Simulation summary

According to r²SCAN, the O-Mg pair (OAs–MgGa) in zinc-blende GaAs (charge -2) has a mean Bader charge on 2 Ga atoms at 2.5 Å from the defect centre of 0.93 e, a QTAIM charge of a single Ga atom 2.8 Å away from the defect centre of 0.19 e, a QTAIM charge of a single As atom 3.0 Å away from the defect centre of -0.80 e, a mean Bader charge on 2 As atoms at 3.5 Å from the defect centre of -0.86 e, a mean Bader charge on 2 As atoms at 3.8 Å from the defect centre of -0.67 e and a mean Bader charge on 2 As atoms at 3.9 Å from the defect centre of -0.69 e.